Calculated properties

ZrNb2CN2 (P-3m1, #164), (10-10) surface plane, 8.2 Å film / GGA-PBEsol / surface energy 2.7 J/m2
NiHfAs2 (P4/nmm, #129), (100) surface plane, 9.5 Å film / HISS (remark: doubtful: it includes the strain energy of another functional's geometry) / surface energy 1.5 J/m2
beta-sodium azide, (10-10) surface plane, 8.4 Å film / r²SCAN / surface energy 0.5 J/m2
CoPt3 (R-3m, #166), (10-10) surface plane, 7.8 Å film / r²SCAN / surface energy 2.0 J/m2